Task: estimate the r2SCAN+U result for KFeTc2O8 in C2/m.
Answer: electric field gradient (EFG) Vzz at potassium nuclei -2.70 ×10²¹ V/m², η of the EFG at K 0.03, magnitude of the K quadrupole coupling constant 3.94 MHz, highest K NQR frequency 1.97 MHz, electric field gradient (EFG) Vzz at iron nuclei -14.1 ×10²¹ V/m² and η of the EFG at Fe 0.90

Q: What does r2SCAN+rVV10 give for C18H12Br2F4N2 in P-1?
A: The electron mass 13° off the ab-plane normal is 1.5 m0, the electron effective mass at 11° from the a axis is 3.9 m0 and the me* (⊥ ac) is 46 m0.